Computed values

At the r²SCAN level, CaScGe2 (Amm2) shows a zz component of the Ca electric-field-gradient tensor in its principal axis system of -0.65 ×10²¹ V/m², a calcium electric field gradient (EFG) asymmetry parameter of 0.35, a magnitude of the Ca quadrupole coupling constant of 0.644 MHz, a highest ν_NQR(Ca) of 0.136 MHz, a zz component of the Sc electric-field-gradient tensor in its principal axis system of 0.85 ×10²¹ V/m² and a scandium electric field gradient (EFG) asymmetry parameter of 0.28. At the r²SCAN level, orthorhombic Ga4V2Zr3 (Pnma, No. 62) shows a computed band-gap energy of 0.0 eV. According to r²SCAN, Sc4OsCl4 (C2/c) has a ratio of bulk modulus to shear modulus of 1.79, a longitudinal speed of sound of 4.68 km s⁻¹, a transverse sound velocity of 2.65 km s⁻¹, an average speed of sound of 2.95 km s⁻¹, a T_Debye of 314 K and a κ_L,min of 0.71 W/m-K. At the r2SCAN+rVV10 level, orthorhombic AsBBa3S7 (Pnma, No. 62) shows a distance between the nearest boron and sulfur atoms of 1.82 Å, a distance between the nearest arsenic and sulfur atoms of 2.15 Å and a distance between the nearest barium and sulfur atoms of 3.08 Å.